Computed values

With PBE0-D3(BJ), we obtain for the gas-phase reaction AuMe(CNMe) → AuMe + CNMe (CNMe: methyl isocyanide) a R(Au-C_LG) in the reactant, LG = leaving group of 1.957 angstrom, a total bond order to the leaving ligand (Wiberg-Mayer analysis) of 0.61, a relaxed force constant of the dissociating bond of 236 N/m, a Σq_Bader over the atoms of the leaving ligand, reactant state of 0.12 e and a non-ZPE-corrected dissociation energy to fragments in their unrelaxed geometries of 186 kJ/mol.